Crystal	Functional	Remark	Result
Au(111)/CaI2(0001) interface	r2SCAN+rVV10	-	shortest interatomic distance across the interface 3.36 Å; interface dipole (ID) 0.88 eV
HfO2 with a crystalline Mo3ZrN4 overlayer	r2SCAN meta-GGA	a learned potential made the glass	work function Φ of the detached electrode 3.266 eV; unrelaxed W_ad 2.329 J/m²